1. cleavage of SiH₂Cl₂* into SiHCl₂* + H* on a TaSi₂(101̄2) slab terminated by Si and pre-covered by 3.9 N(CH₃)₂ per nm², 1.53 nm² cell: r²SCAN+rVV10//rev-vdW-DF2 (remark: not checked against measurements; an adsorbed state may be short-lived; it may split as it lands; the layer rearranges into a higher form than its reference, and a lower one may exist; the surface itself rearranges) reaction energy (each species adsorbed separately) -0.18 eV
2. reaction Al(acac)I2* → AlI2* + acac* on Al/Cu-terminated η2-CuAl(001) (axes b < c < a), acac: acetylacetonate: optB88-vdW//rev-vdW-DF2 (remark: this method puts whole depositions too far uphill) reaction energy (each species adsorbed separately) 0.57 eV